First-principles data

crystal & symmetry & case & functional & remark & result \\
\hline
H-passivated Si(100)-2×1 surface made up of H–Si–Si–H dimers & - & band of the Si-H stretch of SiH bonded to three Si (2 modes per cell) at the reacting site before the step Si-H* + MoO2Cl2 → Si-MoO2Cl* + HCl, supercell cross-section 1.2 nm² & r²SCAN+rVV10 & - & harmonic vibrational frequency (intensity-weighted average) 2156 cm^-1; anharmonicity-corrected wavenumber (Morse model) 2075 cm^-1; ω_harm (D in place of H) 1551 cm^-1 \\
monoclinic hafnium(IV) oxide & - & C–Ti defect pair (C(O)–Ti(Hf)), charge +4, at a 3-fold site of O, C1 symmetry, local vibrational mode: the 3rd highest of 3 & PBEsol at r²SCAN's lattice & its lab check passed, but had no case like this; may lie within the host's longitudinal optical band & harmonic vibrational frequency 811 cm^-1 \\
a-SiO2 with 4.1 surface OH sites per nm² & - & band of the antisymmetric N-C stretch of CH3 bonded to N (mixed with the rock of CH3 bonded to N; one mode per cell) at the reacting site before the step O-H* + O-Hf(C5H5)(NMe2)2* → (O)2Hf(C5H5)(NMe2)* + HNMe2 (earlier: HfCp(NMe2)3 binds at O-H and loses NMe2 as HNMe2), supercell cross-section 1.5 nm² & r²SCAN+rVV10 & such values missed their lab check in r2SCAN+rVV10; one small patch, and a learned potential made the glass & harmonic frequency 1164 cm^-1 \\
monoclinic ZrO2 & P21/c & interstitial H next to interstitial O, charge +1, at a 3-fold site of O, C1 symmetry, local vibrational mode: the 3rd highest of 3, a bend or wag of H across its bond to O & RPBE at r²SCAN's lattice & - & harmonic vibrational frequency 857 cm^-1 \\
indium gallium zinc oxide (InGaZnO4) & P2/m, no. 10 & F interstitial, Ga and Zn ordered in rows, charge -1, Cs symmetry, local vibrational mode: the highest of 3, mostly of atoms other than the defect's F & PBEsol at r²SCAN's lattice & its lab check passed, but had no case like this & harmonic vibrational frequency 720 cm^-1 \\
h-BN & P63/mmc & C on B's site next to interstitial H, at the measured lattice, charge 0, C3v symmetry, local vibrational mode: the only one, mainly a stretch of C-H & RPBE & - & harmonic vibrational frequency 3062 cm^-1 \\
gaseous SiClBrI⁻ & - & singlet, anion of: bromochloroiodosilyl radical & ωB97X-D3(BJ) & - & harmonic normal-mode frequency no. 1 of 6 counted from the lowest 85 cm^-1; harmonic normal-mode frequency no. 2 of 6 counted from the lowest 111 cm^-1; harmonic normal-mode frequency no. 3 of 6 counted from the lowest 155 cm^-1; harmonic normal-mode frequency no. 4 of 6 counted from the lowest 302 cm^-1; harmonic normal-mode frequency no. 5 of 6 counted from the lowest 344 cm^-1; harmonic normal-mode frequency no. 6 of 6 counted from the lowest 430 cm^-1 \\
α-aluminum(III) oxide & - & C substituting for Al, charge +1, C3 symmetry, local vibrational mode: the 2nd highest of 2, mostly of atoms other than the defect's C & r²SCAN & its lab check passed, but had no case like this & harmonic vibrational frequency 1044 cm^-1 \\
AlN(0001) with 0.75 ML OH and 0.25 ML H2O on the top-layer Al atoms & - & band of the bend of OH bonded to Al (mixed with the Al-O stretch of OH bonded to Al; torsion of OH2 bonded to Al; the lower in wavenumber of 2 such; 7 modes per cell), supercell cross-section 1.0 nm² & rev-vdW-DF2 & the slab has an unscreened polarization field & harmonic vibrational frequency (intensity-weighted average) 791 cm^-1 \\
gaseous ScOCl⁻ & - & doublet, anion of: chlorooxoscandium & ωB97X-D3(BJ) & - & harmonic normal-mode frequency no. 1 of 3 counted from the lowest 159 cm^-1; harmonic normal-mode frequency no. 2 of 3 counted from the lowest 331 cm^-1; harmonic normal-mode frequency no. 3 of 3 counted from the lowest 941 cm^-1 \\
β-Si3N4(0001) (NH2: 6.0 nm⁻², NH: 6.0 nm⁻²) & - & band of the C-H stretch of CH3 bonded to N (mixed with the antisymmetric C-H stretch of CH3 bonded to N; the 2nd highest in wavenumber of 3 such; 3 modes per cell) at the reacting site after the step N-H* + Hf(NMe2)4 → N-Hf(NMe2)3* + HNMe2, supercell cross-section 1.5 nm² & rev-vdW-DF2 & such values missed their lab check in r2SCAN+rVV10; the product may have lower forms & harmonic vibrational frequency (intensity-weighted average) 2862 cm^-1 \\
2H-WSe2 & P63/mmc & vacancy of Se next to interstitial H, 2H polytype, at the measured lattice, charge +1, C3v symmetry, local vibrational mode: the 2nd highest of 2, 2-fold degenerate & RPBE & - & harmonic vibrational frequency 801 cm^-1 \\